At the HSE06 level, BeZn3Te4 (P-43m) (biaxially strained by -1.5% in the (001) plane) shows a computed band gap of 2.69 eV.
At the r²SCAN+D3(BJ) level, MgIn2SnO6 (R3) (+1% [1-100] uniaxial strain, lateral dimensions fixed) shows a mean electronic relative permittivity of 4.043 and a long-wavelength refractive index (mean over directions) of 2.011.
According to PBEsol, SrSbAs (P3m1) has a lowest optical phonon at the zone centre (negative if imaginary) of 81.74 cm⁻¹.
At the r²SCAN-L level, Sc2RhPt (P4/mmm) shows a density of states within about 0.2 eV of the Fermi level of 0.531 states/eV per atom and a mean Fermi velocity of 5.512 10⁵ m/s.